Simulation summary

crystal	symmetry	case	functional	remark	result
BSe	R3m	sheet, 2 layers	HSE06+D3	-	electron affinity (EA) 2.73 eV
AlSiTa4	I422	(100) face, t_film = 6.2 Å	HSE06 hybrid DFT	doubtful: it includes the strain energy of another functional's geometry	γ_surf 3.35 J m-2
Heusler InPd2Sc	Fm-3m	(110) face, t_film = 6.9 Å	HISS	-	computed band gap 0.00 eV
AsCuPd2	Fm-3m	neutral palladium antisite on the arsenic site, simulation box of 32 atoms	rev-vdW-DF2	-	density of states within about 0.4 eV of the Fermi energy 0.504 states/eV per atom